Q: What does r2SCAN meta-GGA give for an O vacancy with added F near the interface of amorphous Al2O3 on amorphous In3GaZn2O8 (2.2 Å into the amorphous Al2O3 from interface 1) (remark: one site in one model; a nearby site is lower; a lower state of another sort isn't counted; a lower structure may be missing; not checked against measurements)?
A: The fluorine binding energy with respect to interstitial F 4.8 Å into amorphous Al₂O₃ (positive = bound), Fermi level at the valence-band maximum of amorphous In₃GaZn₂O₈ is 2.16 eV, the F dissociation energy to interstitial F 4.8 Å into a-Al₂O₃, EF at mid-gap of a-In₃GaZn₂O₈ is 2.16 eV and the binding energy (positive if bound) relative to interstitial F 4.8 Å into the amorphous Al₂O₃, Fermi level at the CBM of amorphous In₃GaZn₂O₈ is 2.16 eV.